{"compound": "BaSr₈As₆", "space_group": "R3̄", "system": "Sb replacing As (SbAs), 16.7% Sb doping", "method": "HSE06", "theoretical widest band gap in the vicinity of the Fermi level [eV]": 1.069, "theoretical E_LUMO − E_HOMO [eV]": 1.069}
{"compound": "SrCaSi₄", "space_group": "I4̄m2", "system": "(100) surface, 10.8 Å thick", "method": "PBEsol", "work function [eV]": 3.4}
{"compound": "Sc₂Pt₁₀SiGe", "space_group": "I4/mmm", "method": "PBEsol", "atomic volume [Å^3/atom]": 16}
{"compound": "ZnV₂O₄", "space_group": "I4₁/amd", "system": "Ru replacing vanadium (Ru_V), substitution level 1/8", "method": "HSE06", "remark": "doubtful: it includes the strain energy of another functional's geometry", "substitutional energy [eV]": 4.6}